Simulation summary

PBEsol predicts that Li<sub>2</sub>Th(CN<sub>2</sub>)<sub>3</sub> in #182 (window: 80 400) has a position of the strongest Raman peak between 80 and 400 cm⁻¹ of 264 cm⁻¹, an absolute Raman efficiency of the dominant line in the 80–400 cm⁻¹ window of 384.9 10⁻⁹ per cm and steradian, a total Raman dS/dΩ (non-LO modes, 80–400 cm⁻¹) of 889.5 10⁻⁹ per cm and steradian, an area of the most intense Raman band in the 80–400 cm⁻¹ range as a percentage of the full-spectrum area of 29 % and a maximum zone-center phonon frequency without the nonanalytic correction of 2207 cm⁻¹.